DFT results

low-density non-crystalline InGaZnO4 (mass density 5.53 g/cm³), O atom (bonded to 2 In and 1 Zn; 2.74 Å from the defect) at interstitial H (charge -1; as a hydroxyl; nearest metals Ga at 2.4 Å, In at 2.6 Å, In at 2.8 Å, Ga at 2.8 Å and In at 2.8 Å) by DFT (r2SCAN) (remark: such values missed their lab check; a learned potential made the glass; the structure isn't a minimum in HSE06; metals trap two of the electrons, and in HSE06 such forms are almost never as stable as charge +1; includes a lasting rearrangement of the glass) => electric quadrupole coupling constant C_Q of the O-17 nucleus 4.48 MHz, asymmetry parameter of the nuclear quadrupole interaction 0.14